Computed values

At the DFT-r2SCAN level, Al6 Cu3 Sc2 Zn8 (R-3m, #166) shows an intrinsic resistivity at 300 K of 18.4 μΩ cm. According to DFT-r2SCAN, C2 Hf4 In1 Sn1 (P-6m2, #187) has an intrinsic resistivity at 300 K of 18.9 μΩ cm. According to DFT-PBEsol, As1 Sc4 Se3 (P63/mmc, #194) has an intrinsic resistivity at 300 K of 31.0 μΩ cm. According to DFT-r2SCAN, C2 N1 Ta1 W2 (Amm2, #38) has an intrinsic resistivity at 300 K of 20.3 μΩ cm. At the DFT-r2SCAN level, Ac3 Ge1 Se2 (Immm, #71) shows an intrinsic resistivity at 300 K of 28.2 μΩ cm. According to DFT-r2SCAN, PtZn4 (I4/m) has an intrinsic resistivity at 300 K of 10.6 μΩ cm. According to DFT-r2SCAN, Ca1 Ni2 Si2 (I4/mmm, #139) has an intrinsic resistivity at 300 K of 13.2 μΩ cm. According to DFT-r2SCAN, B2 C2 Tb1 (P4/mbm, #127) has an intrinsic resistivity at 300 K of 16.5 μΩ cm.